A Ga atom (neighbours O at 1.79, 1.83 and 1.85 Å; nearest metal Ga at 2.90 Å; 1.86 Å from the defect) at an O vacancy (charge +1; the missing O was bonded to 2 Ga and 1 Zn; nearest metals Ga at 1.7 Å, Ga at 1.9 Å, Zn at 2.3 Å, Ga at 3.6 Å and In at 3.8 Å) in amorphous InGaZnO4 of low density (4.75 g/cm³) was studied in r2SCAN (remark: not checked against measurements; a learned potential made the glass; this method's Ga and In couplings were 30 to 70% too small in two measured radicals; the isotropic part lacks core polarization; this form is never the stable one in HSE06), where its isotropic ⁶⁹Ga hyperfine coupling equals 647 MHz, its principal ⁶⁹Ga hyperfine value (smallest in size) equals 606 MHz, its principal ⁶⁹Ga hyperfine value (middle in size) equals 608 MHz and its principal ⁶⁹Ga hyperfine value (largest in size) equals 727 MHz.
Within r2SCAN, a Ga atom (neighbours O at 1.84, 1.84, 1.84 and 1.86 Å; nearest metal Zn at 3.08 Å; 4.78 Å from the defect) at an O vacancy holding two H (charge +1; as H2; the missing O was bonded to 2 Ga and 2 Zn; nearest metals Ga at 1.9 Å, Zn at 2.4 Å, Zn at 3.0 Å, Zn at 3.0 Å and Ga at 3.1 Å) in amorphous Ga-Zn oxide (Ga:Zn = 1:1) (remark: not checked against measurements; a learned potential made the glass; this method's Ga and In couplings were 30 to 70% too small in two measured radicals; the isotropic part lacks core polarization; this form is never the stable one in HSE06) is found to have an isotropic ⁶⁹Ga hyperfine coupling of 283 MHz, a principal ⁶⁹Ga hyperfine value (smallest in size) of 276 MHz, a principal ⁶⁹Ga hyperfine value (middle in size) of 276 MHz and a principal ⁶⁹Ga hyperfine value (largest in size) of 296 MHz.
A Ga atom (neighbours O at 1.82, 1.83, 1.86 and 1.93 Å; nearest metal Ga at 3.03 Å; 4.93 Å from the defect) at an O vacancy (charge +1; the missing O was bonded to 2 Ga and 1 Zn; nearest metals Ga at 1.9 Å, Zn at 2.0 Å, Ga at 2.2 Å, Ga at 3.2 Å and Ga at 3.5 Å) in a-GaZnO (Ga:Zn = 2:1) was studied in r2SCAN (remark: not checked against measurements; a learned potential made the glass; this method's Ga and In couplings were 30 to 70% too small in two measured radicals; the isotropic part lacks core polarization; this form is never the stable one in HSE06), where its isotropic ⁶⁹Ga hyperfine coupling equals 51.1 MHz, its principal ⁶⁹Ga hyperfine value (smallest in size) equals 49.1 MHz, its principal ⁶⁹Ga hyperfine value (middle in size) equals 49.8 MHz and its principal ⁶⁹Ga hyperfine value (largest in size) equals 54.4 MHz.
Within r2SCAN, a Ga atom (neighbours O at 1.81, 1.84 and 1.86 Å; nearest metal Ga at 2.84 Å; 1.73 Å from the defect) with the most spin in its sphere at an O vacancy (charge +1; the missing O was bonded to 3 Ga; nearest metals Ga at 1.7 Å, Ga at 1.7 Å, Ga at 1.9 Å, Ga at 3.2 Å and Zn at 3.3 Å) in a-GaZnO (Ga:Zn = 5:1) (remark: not checked against measurements; a learned potential made the glass; this method's Ga and In couplings were 30 to 70% too small in two measured radicals; the isotropic part lacks core polarization; this form is never the stable one in HSE06) is found to have an isotropic ⁶⁹Ga hyperfine coupling of 1690 MHz, a principal ⁶⁹Ga hyperfine value (smallest in size) of 1627 MHz, a principal ⁶⁹Ga hyperfine value (middle in size) of 1628 MHz and a principal ⁶⁹Ga hyperfine value (largest in size) of 1815 MHz.
A Ga atom (neighbours O at 1.83, 1.85 and 1.88 Å; nearest metal Ga at 2.97 Å; 1.94 Å from the defect) with the most spin in its sphere at an O vacancy (charge +1; the missing O was bonded to 1 Ga and 2 Zn; nearest metals Ga at 1.9 Å, Zn at 2.1 Å, Zn at 2.5 Å, Zn at 3.2 Å and Ga at 3.3 Å) in amorphous In-Ga-Zn oxide (In:Ga:Zn = 1:1:2) was studied in HSE06 on r2SCAN geometries (remark: not checked against measurements; a learned potential made the glass; this method's Ga and In couplings were 30 to 70% too small in two measured radicals; the isotropic part lacks core polarization; this form is never the stable one in HSE06), where its isotropic ⁶⁹Ga hyperfine coupling equals 1927 MHz, its principal ⁶⁹Ga hyperfine value (smallest in size) equals 1855 MHz, its principal ⁶⁹Ga hyperfine value (middle in size) equals 1857 MHz and its principal ⁶⁹Ga hyperfine value (largest in size) equals 2069 MHz.
A Ga atom (neighbours O at 1.85, 1.88, 1.91, 1.97 and 2.02 Å; nearest metal Ga at 2.84 Å; 5.26 Å from the defect) at an O vacancy (charge +1; the missing O was bonded to 3 Ga; nearest metals Ga at 1.8 Å, Ga at 2.1 Å, Ga at 3.0 Å, Ga at 3.2 Å and Ga at 3.3 Å) in glassy Ga2O3 was studied in HSE06 on r2SCAN geometries (remark: not checked against measurements; a learned potential made the glass; this method's Ga and In couplings were 30 to 70% too small in two measured radicals; the isotropic part lacks core polarization; this form is never the stable one in HSE06), where its isotropic ⁶⁹Ga hyperfine coupling equals 25.8 MHz, its principal ⁶⁹Ga hyperfine value (smallest in size) equals 24.3 MHz, its principal ⁶⁹Ga hyperfine value (middle in size) equals 24.3 MHz and its principal ⁶⁹Ga hyperfine value (largest in size) equals 28.9 MHz.
Within r2SCAN, a Ga atom (neighbours O at 1.84, 1.85 and 1.85 Å; nearest metal Zn at 3.01 Å; 1.9 Å from the defect) with the most spin in its sphere at an O vacancy (charge +1; the missing O was bonded to 1 In, 1 Ga and 2 Zn; nearest metals Ga at 1.9 Å, Zn at 2.2 Å, Zn at 2.2 Å, In at 2.9 Å and Ga at 3.2 Å) in amorphous In-Ga-Zn-O (In:Ga:Zn = 4:2:3) (remark: not checked against measurements; a learned potential made the glass; this method's Ga and In couplings were 30 to 70% too small in two measured radicals; the isotropic part lacks core polarization; this form is never the stable one in HSE06) is found to have an isotropic ⁶⁹Ga hyperfine coupling of 1271 MHz, a principal ⁶⁹Ga hyperfine value (smallest in size) of 1209 MHz, a principal ⁶⁹Ga hyperfine value (middle in size) of 1211 MHz and a principal ⁶⁹Ga hyperfine value (largest in size) of 1393 MHz.
A Ga atom (neighbours O at 1.84, 1.87 and 1.87 Å; nearest metal In at 3.03 Å; 1.81 Å from the defect) with the most spin in its sphere at an O vacancy (charge +1; the missing O was bonded to 2 Ga and 1 Zn; nearest metals Ga at 1.8 Å, Ga at 1.9 Å, Zn at 2.2 Å, Zn at 3.6 Å and Zn at 3.7 Å) in amorphous In-Ga-Zn-O (In:Ga:Zn = 1:4:1) was studied in r2SCAN (remark: not checked against measurements; a learned potential made the glass; this method's Ga and In couplings were 30 to 70% too small in two measured radicals; the isotropic part lacks core polarization; this form is never the stable one in HSE06), where its isotropic ⁶⁹Ga hyperfine coupling equals 1345 MHz, its principal ⁶⁹Ga hyperfine value (smallest in size) equals 1288 MHz, its principal ⁶⁹Ga hyperfine value (middle in size) equals 1292 MHz and its principal ⁶⁹Ga hyperfine value (largest in size) equals 1456 MHz.
Within HSE06 on r2SCAN geometries, a Ga atom (neighbours O at 1.85, 1.85, 1.88 and 1.90 Å; nearest metal Ga at 3.00 Å; 2.34 Å from the defect) at an O vacancy holding one H (charge 0; as H on metal; the missing O was bonded to 1 In and 3 Ga; nearest metals Ga at 1.9 Å, Ga at 2.1 Å, In at 2.3 Å, Ga at 2.3 Å and In at 3.5 Å) in a-InGaO (In:Ga = 1:5) (remark: not checked against measurements; a learned potential made the glass; it may ionize in a larger cell; this method's Ga and In couplings were 30 to 70% too small in two measured radicals; the isotropic part lacks core polarization; this form is never the stable one in HSE06) is found to have an isotropic ⁶⁹Ga hyperfine coupling of 74.6 MHz, a principal ⁶⁹Ga hyperfine value (smallest in size) of 68.9 MHz, a principal ⁶⁹Ga hyperfine value (middle in size) of 69.4 MHz and a principal ⁶⁹Ga hyperfine value (largest in size) of 85.6 MHz.
Within HSE06 on r2SCAN geometries, a Ga atom (neighbours O at 1.82, 1.87 and 1.90 Å; H at 1.73 Å; nearest metal Ga at 2.59 Å; 1.63 Å from the defect) at an O vacancy holding one H (charge 0; as H on metal; the missing O was bonded to 2 Ga and 1 Zn; nearest metals Ga at 1.6 Å, Ga at 1.9 Å, Zn at 2.2 Å, Ga at 3.2 Å and Ga at 3.3 Å) in amorphous In-Ga-Zn-O (In:Ga:Zn = 1:3:2) (remark: not checked against measurements; a learned potential made the glass; this method's Ga and In couplings were 30 to 70% too small in two measured radicals; the isotropic part lacks core polarization; this form is never the stable one in HSE06) is found to have an isotropic ⁶⁹Ga hyperfine coupling of 174 MHz, a principal ⁶⁹Ga hyperfine value (smallest in size) of 142 MHz, a principal ⁶⁹Ga hyperfine value (middle in size) of 145 MHz and a principal ⁶⁹Ga hyperfine value (largest in size) of 234 MHz.